Calculated properties

Crystal	Case	Method	Remark	Result
amorphous In-Zn-O with In:Zn = 2:1	In atom (bonded to 5 O; 3.20 Å from the defect) at an O vacancy (charge +2; the missing O was bonded to 3 In; nearest metals In at 1.9 Å, In at 2.2 Å, In at 2.5 Å, In at 3.0 Å and In at 3.2 Å)	LAK on r2SCAN geometries	such values missed their lab check, which had only other elements; a learned potential made the glass	¹¹⁵In NMR quadrupolar coupling parameter C_Q 338 MHz
amorphous In-Ga-O with In:Ga = 3:1	In atom (bonded to 4 O at 2.05 to 2.15 Å), quenched sample no. 8, free of defects	HSE06 on r2SCAN geometries	such values missed their lab check, which had only other elements; a learned potential made the glass	¹¹⁵In NMR quadrupolar coupling parameter C_Q 232 MHz
amorphous In-Ga-O with In:Ga = 2:1	In atom (bonded to 6 O at 2.03 to 2.34 Å), quenched sample no. 4, free of defects	r²SCAN	such values missed their lab check, which had only other elements; a learned potential made the glass; the sign means little, as η is near 1	¹¹⁵In NMR quadrupolar coupling parameter C_Q 207 MHz; η (EFG) 0.94
amorphous In-Zn-O with In:Zn = 5:1	In atom (bonded to 5 O at 2.07 to 2.24 Å), quenched sample no. 4, free of defects	HSE06 on r2SCAN geometries	such values missed their lab check, which had only other elements; a learned potential made the glass	¹¹⁵In NMR quadrupolar coupling parameter C_Q -225 MHz
In-Ga-Zn oxide (amorphous, 2:1:3 metal atomic ratio)	In atom (with a share of the trapped electrons; neighbours O at 2.10, 2.16, 2.18 and 2.20 Å; nearest metal Zn at 3.10 Å; 1.94 Å from the defect) at an O vacancy (charge 0; the missing O was bonded to 3 In and 1 Zn; nearest metals Zn at 1.9 Å, In at 1.9 Å, In at 2.1 Å, In at 2.3 Å and Ga at 3.3 Å)	r²SCAN	such values missed their lab check, which had only other elements; a learned potential made the glass	¹¹⁵In NMR quadrupolar coupling parameter C_Q -137 MHz; η (EFG) 0.78